Si₂CGe [P4̄m2, No. 115], (001)-plane biaxial strain: +1% by PET-OMAD-S (machine-learned potential) => elastic strain energy 1.756 meV/atom, avg. in-plane stress (+ = tension) 1.833 GPa
B₆N₅Sb [P6̄2m, No. 189] by GFN1-xTB (tight binding) => volume per atom 10.2 Å³/atom